crystal  symmetry  system  functional  result
rhombohedral Y3B2  R-3m  -  HSE06+D3(BJ)  density of electronic states g(E) within roughly 0.2 eV on either side of the Fermi level 0.750 states/eV per atom
hexagonal Ta4SiC2Sb  P-6m2  -  r²SCAN  density of electronic states g(E) within roughly 0.2 eV on either side of the Fermi level 0.392 states/eV per atom
cubic CuPt2As  Fm-3m  -  vdW-DF  density of electronic states g(E) within roughly 0.2 eV on either side of the Fermi level 0.643 states/eV per atom; mean magnitude of the group velocity on the Fermi surface 4.924 10⁵ m/s
Si5C  P3m1  at 6 GPa  r²SCAN  density of electronic states g(E) within roughly 0.2 eV on either side of the Fermi level 0.101 states/eV per atom
TaWMo4  Cmmm  -3% biaxial strain in the (010) plane  r²SCAN  density of electronic states g(E) within roughly 0.2 eV on either side of the Fermi level 0.443 states/eV per atom; energy relative to the unstrained structure 51.06 meV per atom; average in-plane normal stress (+ tensile, − compressive) -17.63 GPa
Ta4N2PAs  P-6m2  -  HSE  density of electronic states g(E) within roughly 0.2 eV on either side of the Fermi level 0.384 states/eV per atom
SrMg2Sn2  I4/mmm  +2.4% uniaxial strain along [110], other dimensions held  vdW-DF-cx  density of electronic states g(E) within roughly 0.2 eV on either side of the Fermi level 0.374 states/eV per atom; energy relative to the unstrained structure 3.057 meV per atom; uniaxial tensile stress (negative in compression) 1.402 GPa
InGa4PSb4  R3m  -  r²SCAN  density of electronic states g(E) within roughly 0.2 eV on either side of the Fermi level 0.047 states/eV per atom
cubic AlGaYLa  F-43m  -  PBEsol+SOC  density of electronic states g(E) within roughly 0.2 eV on either side of the Fermi level 0.429 states/eV per atom; mean magnitude of the group velocity on the Fermi surface 4.726 10⁵ m/s
tetragonal AlCu2Rh  P4/mmm  -  r2SCAN-L  density of electronic states g(E) within roughly 0.2 eV on either side of the Fermi level 0.242 states/eV per atom; mean magnitude of the group velocity on the Fermi surface 6.440 10⁵ m/s
tetragonal Al3Rh2Mn  P4/mmm  (001) biaxial strain, ε∥ = +1.5%, ε⊥ = 0  revTPSS  density of electronic states g(E) within roughly 0.2 eV on either side of the Fermi level 0.326 states/eV per atom; degree of spin polarisation around EF 11.48 %; maximum local spin moment 2.593 μB
monoclinic Au3Pt  C2/m  -  HSE  density of electronic states g(E) within roughly 0.2 eV on either side of the Fermi level 0.292 states/eV per atom; mean magnitude of the group velocity on the Fermi surface 9.735 10⁵ m/s
monoclinic Ni4TeS3  Pm  under uniaxial strain of -0.75% in the [100] direction  rVV10  density of electronic states g(E) within roughly 0.2 eV on either side of the Fermi level 0.791 states/eV per atom; energy relative to the unstrained structure 0.237 meV per atom; uniaxial tensile stress (negative in compression) -0.588 GPa
rhombohedral NiRu3Sc2  R-3m  -  r²SCAN  density of electronic states g(E) within roughly 0.2 eV on either side of the Fermi level 0.613 states/eV per atom; directionally averaged bare plasma frequency 3.500 eV; unscreened plasma energy in the basal plane 4.124 eV; c-axis Drude plasma frequency 1.655 eV; product of resistivity and electron mean free path, averaged over directions 17.53 10⁻¹⁶ Ω m²; (ρλ)_ab 12.73 10⁻¹⁶ Ω m²
cubic InPd3  Pm-3m  biaxially strained by -1.5% in the (111) plane  OFR2  density of electronic states g(E) within roughly 0.2 eV on either side of the Fermi level 0.786 states/eV per atom; mean magnitude of the group velocity on the Fermi surface 3.653 10⁵ m/s; energy relative to the unstrained structure 6.628 meV per atom; average in-plane normal stress (+ tensile, − compressive) -4.661 GPa
rhombohedral ZnNiAgLa  R3m  -  HSE12s  density of electronic states g(E) within roughly 0.2 eV on either side of the Fermi level 0.534 states/eV per atom; mean magnitude of the group velocity on the Fermi surface 5.276 10⁵ m/s; GH 22.88 GPa; VRH Young's modulus 61.92 GPa; C11 108.6 GPa; C12 60.59 GPa
SrTiSb  I4/mmm  -0.5% biaxial strain in the (110) plane  DFT-LDA  density of electronic states g(E) within roughly 0.2 eV on either side of the Fermi level 1.205 states/eV per atom
monoclinic SnCuIn2  Pm  -  rev-vdW-DF2  density of electronic states g(E) within roughly 0.2 eV on either side of the Fermi level 0.409 states/eV per atom; mean magnitude of the group velocity on the Fermi surface 8.448 10⁵ m/s
trigonal CaAl2SiSn  P3m1  -  r²SCAN  density of electronic states g(E) within roughly 0.2 eV on either side of the Fermi level 0.154 states/eV per atom; directionally averaged bare plasma frequency 2.263 eV; unscreened plasma energy in the basal plane 2.619 eV; c-axis Drude plasma frequency 1.280 eV; product of resistivity and electron mean free path, averaged over directions 55.32 10⁻¹⁶ Ω m²; (ρλ)_ab 42.80 10⁻¹⁶ Ω m²
tetragonal PtTa  P4/nmm  biaxially strained by +1.5% in the (100) plane  GGA-PBEsol  density of electronic states g(E) within roughly 0.2 eV on either side of the Fermi level 0.461 states/eV per atom; mean magnitude of the group velocity on the Fermi surface 5.669 10⁵ m/s; energy relative to the unstrained structure 5.276 meV per atom; average in-plane normal stress (+ tensile, − compressive) 3.299 GPa
trigonal GaIn2As2Sb  P3m1  under uniaxial strain of -0.8% in the [0001] direction  HSE  density of electronic states g(E) within roughly 0.2 eV on either side of the Fermi level 0.036 states/eV per atom
Ti4WRu  P4/mmm  -  HSE  density of electronic states g(E) within roughly 0.2 eV on either side of the Fermi level 1.111 states/eV per atom
tetragonal Zn2Pd3Ti  P4/mmm  -  DFT-LDA  density of electronic states g(E) within roughly 0.2 eV on either side of the Fermi level 0.588 states/eV per atom; maximum local spin moment 0.000 μB
hcp Hf  P63/mmc  biaxially strained by +1% in the (10-10) plane  HSE  density of electronic states g(E) within roughly 0.2 eV on either side of the Fermi level 0.499 states/eV per atom; mean magnitude of the group velocity on the Fermi surface 5.442 10⁵ m/s; energy relative to the unstrained structure 2.883 meV per atom; average in-plane normal stress (+ tensile, − compressive) 2.209 GPa